Simulation summary

cubic Ge2N4Si (space group Fd-3m), -1.5% biaxial strain in the (001) plane by LDA → cell volume per atom 9.0 Å^3/atom
ScTlSe2O8 (space group P-3m1) by PBEsol → median optical transition energy E_med 7.803 eV